Computed values

crystal  symmetry  case  method  remark  ²⁷Al isotropic hyperfine coupling constant [MHz]  ²⁷Al dipolar hyperfine coupling b (A∥ = a_iso + 2b) [MHz]
alpha-Al2O3  R-3c  Ta on Al's site, charge +1, spin 1/2, about C1 symmetry, nucleus: Al with 6 O at 1.84 to 1.99 Å, 3.54 Å from the atom with the most spin  r²SCAN on HSE06 geometries  the isotropic part lacks core polarization  25.6  1.70
wurtzite AlN  P63mc  Be on Al's site next to C on N's site, charge +1, spin 1/2, about Cs symmetry, nucleus: Al with 4 N at 1.88 to 1.90 Å, 4.93 Å from the atom with the most spin, mean of 2 alike  PBEsol on HSE06 geometries  this charge is never the stable one; the isotropic part lacks core polarization  8.06  1.25